Calculated properties

We ran r²SCAN+rVV10 on the reaction Ga(C2H5)3(g) → Ga(C2H5)2* + C2H5* (dissociative adsorption; Ga(C2H5)2 goes to the P atom and C2H5 to the In atom) at two top atoms that surface each other across a trough (bare In and bare P) on clean (110)-oriented InP surface (1.47 nm² cell) and found that its R(Ga-P) in the transition-state geometry, new bond is 2.46 angstrom, its R(C-In) in the transition-state geometry, new bond is 2.41 angstrom, its TS bond length of the Ga–C bond that is cleaved is 2.21 angstrom and its lower bound on the imaginary frequency of the transition state is 240 1/cm.